First-principles data

| compound | symmetry | theory | result |
|---|---|---|---|
| magnesium cobalt manganese oxide (MgCoMn3O8) | No. 12 | r2SCAN+U | gap slope with pressure -3.6 meV/GPa; computed gap slope with log volume 0.40 eV; computed least direct gap slope with log volume 0.40 eV; log moment slope with log volume 0.33; hydrostatic bulk modulus 111 GPa |
| ScP2O7 | P21 | r2SCAN meta-GGA | mean electron mass 10.00 m_e |
| cerium bismuth sulfide (CeBi3S6) | No. 11 | r2SCAN+rVV10 | net moment 0.00 μB/atom |
| intermetallic Mg2Ag8Ga | No. 12 | r2SCAN meta-GGA | interband ε2 (3 eV) 5.8; interband ε2 (5 eV) 3.2 |